With PBE, we obtain for AgAu3In4N4I4 (C2) a formation energy referenced to the I212121 phases of AgInNI and AuInNI of -2.011 meV atom⁻¹.

Calculations on HfTi2N3 (I4/mmm) with PBEsol yield a unit-cell parameter a of 3.058 Å and a cell parameter along the c axis of 12.98 Å.

With PBE, we obtain for a (010)-oriented surface of monoclinic lanthanum niobate (5.7 Å film) an E_vac − E_CBM of 2.38 eV.

Calculations on a (100)-oriented surface of AlAs₅Ga₄ (No. 82) (13.5 Å film) with PBEsol yield a mean nearest-neighbor separation of 2.477 Å, a film thickness measured between the outermost atomic centers of 13.49 Å and a minimum atomic pair distance r_min of 2.435 Å.

Calculations on Ta substituting for Nb in NbS2 (P63/mmc) (1 in 8) with PBE+D3(BJ) yield a substitution energy E_sub of -0.02 eV.

With PBEsol, we obtain for a (112̄0)-oriented surface of BrKO₃ (No. 160) (5.9 Å film) a mean nearest-neighbor separation of 1.878 Å, a film thickness measured between the outermost atomic centers of 4.863 Å and a minimum atomic pair distance r_min of 1.663 Å.

With PBEsol+D3, we obtain for Lu₂O₂S (No. 46) a formation energy from the elements of -3.17 eV atom⁻¹.

With HSE06+D3(BJ), we obtain for a (112̄0)-oriented surface of AlAs₂Ga₃P₂ (No. 160) (9.8 Å film) a calculated band gap of 1.47 eV.

Calculations on the (111) surface of Mo3Ni (Pm-3m) (8.8 Å film) with PBEsol yield a mean nearest-neighbor separation of 2.636 Å, a film thickness measured between the outermost atomic centers of 6.505 Å and a minimum atomic pair distance r_min of 2.622 Å.

Calculations on a (0001) film of Fe3Co2 (about 8 Å thick ({111} on the underlying cubic axes), with Ni for the outermost Co) with LDA yield a work function of 4.73 eV.

With PBEsol, we obtain for a (010)-oriented surface of BiInS₃ (No. 11) (7.7 Å film) a mean nearest-neighbor separation of 2.500 Å, a film thickness measured between the outermost atomic centers of 6.754 Å and a minimum atomic pair distance r_min of 2.398 Å.

With LDA, we obtain for a free-standing 2D crystal of tantalum ditelluride (TaTe₂) (No. 186) (1 layer) a mean density of states in a window of roughly ±0.2 eV centred on E_F of 0.992 states/eV per atom.

Calculations on a (001)-cut slab of manganese aluminum germanide (MnAlGe) (about 12 Å thick, with In for the outermost Al) with PBE yield a net magnetic moment μ of 0.54 μB per atom.

With PBE, we obtain for Ba₃Bi₂Sr (No. 71) a unit-cell parameter a of 5.303 Å, a b of 5.342 Å, a cell parameter along the c axis of 18.96 Å, a mass per unit volume of 5.673 g/cm^3, a mean nearest-neighbor separation of 3.614 Å and a minimum atomic pair distance r_min of 3.589 Å.

With PBEsol, we obtain for the (100) surface of HgGeSe2 (Pmn21) (7.8 Å film) an E_vac − E_CBM of 5.00 eV.

Calculations on a (101̄0)-oriented surface of InMg₅ (No. 189) (9.6 Å film) with PBE yield a work function of 3.50 eV.